First-principles data

- otherwise hydrogen-saturated 2×1 silicon (001) surface, band of the rock of SiH2 bonded to C and Ge (mixed with the rock of CH3 bonded to Si; one mode per cell) at the reacting site after the step SiH3CH3(g) → SiH2CH3* + H* (at the two atoms of one dimer (bare Ge and bare Ge)), lateral cell size 2.4 nm²: r2SCAN+rVV10 (remark: not checked against measurements; this method's intensities are noisy on Si and Ge, and weak ones by twofold or more; the product may have lower forms) infrared intensity (per cell, field normal to the surface) 1.0 km/mol